Calculated properties

[DFT (r2SCAN)] Sn3Si3C2 [Pmm2]: average volume per atom = 19.4 Å³/atom
[hybrid DFT (HSE06)] BaV3O8 [P2_1/m, no. 11], S_O (site 3 of 6), 1 in every 32 substituted: substitutional energy = 3.79 eV
[DFT (r2SCAN)] MoIr8 [I4/mmm], (100) surface, 16.3 Å film: density of states N(E) averaged over approximately E_F ± 0.2 eV = 0.884 states/eV per atom
[optB88-vdW] VWIr2 [P4/mmm, no. 123], Ir_V^0, 32-atom host supercell: density of states N(E) averaged over approximately E_F ± 0.4 eV = 0.729 states/eV per atom
[DFT (PBEsol)] LaBS3 [P2_1/m, no. 11]: S-wave velocity of the polycrystalline material = 2.095 km/s, θ_D from the mean sound velocity = 254.1 K
[hybrid DFT (HSE06)] Ca2Mg2Cu [R-3m], (11-20) surface, 10.4 Å film: electron work function = 3.30 eV
[TASK] AgZnAsO4(1 0 0) surface [I-4, no. 82], 5.0 Å thin film: E_vac − E_CBM = 2.72 eV
[HISS+SOC] Ta2RuPt [I4/mmm], (100) surface, 6.1 Å film: electron work function = 4.75 eV
[DFT (PBEsol)] Fe4Co3Ni [R-3m, no. 166], V_Co^0 (site 2 of 2), 32-atom cell, μ_i = μ_i(pure element): E_form = 1.52 eV
[EAM (force field)] CoCu5Al [I4mm, no. 107]: elastic stiffness constant C44 = 53.09 GPa, isotropic Poisson ratio (VRH) = 0.349, polycrystalline P-wave velocity = 4.428 km/s, S-wave velocity of the polycrystalline material = 2.134 km/s, θ_D from the mean sound velocity = 308.1 K
[DFT (PBEsol)] V2ZnN [R-3m]: elastic stiffness constant C13 = 118.3 GPa, elastic stiffness constant C33 = 298.4 GPa, elastic stiffness constant C44 = 100.4 GPa, isotropic Poisson ratio (VRH) = 0.246, polycrystalline P-wave velocity = 7.086 km/s, S-wave velocity of the polycrystalline material = 4.114 km/s
[vdW-DF-C09] Nb2TiSe6, Cl substituting for Se (next to 1 Nb and 2 Ti) in a sheet, 1 in 18: density of states N(E) averaged over approximately E_F ± 0.4 eV = 0.422 states/eV per atom